Calculated properties

| crystal | space group | theory | shear modulus μ [GPa] | Young modulus [GPa] |
|---|---|---|---|---|
| Mn2Ni | Pnma | r²SCAN | 59 | 150 |
| triclinic Y$_{24}$Cu$_7$NiO$_{48}$ | P$\bar{1}$, No. 2 | r2SCAN+U | 68 | 178 |
| orthorhombic NaCaAlSi$_2$O$_7$ | Cmm2, No. 35 | r²SCAN | 48 | 121 |
| orthorhombic Mn$_4$FeGa | Cmmm, No. 65 | r²SCAN | 68 | 168 |
| orthorhombic Cu$_7$Ag | Pmmm, No. 47 | r²SCAN | 46 | 125 |
| orthorhombic LiNi$_2$O$_4$ | Imma, No. 74 | r2SCAN+U+rVV10 | 68 | 177 |
| rhombohedral La$_2$Mg$_2$Sb$_3$ | R$\bar{3}$m, No. 166 | r2SCAN+rVV10 | 31 | 79 |
| trigonal MnSi$_{35}$C$_{36}$ | P3m1, No. 156 | r²SCAN | 177 | 421 |
| cubic In$_{16}$As$_{15}$N | I$\bar{4}$3m, No. 217 | r2SCAN+rVV10 | 29 | 75 |
| tetragonal Ti$_3$Fe$_2$Be | P4/mmm, No. 123 | r²SCAN | 109 | 271 |
| BaAc5Te8 | I-4 | r2SCAN+rVV10 | 24 | 62 |
| monoclinic Sc$_5$Se$_5$S$_2$ | C2/m, No. 12 | r²SCAN | 42 | 106 |